formula, space group, theory, atomic volume [Å³ per atom]
monoclinic Bi2Na3SbTe6, C2/m, DFT-r2SCAN, 32.6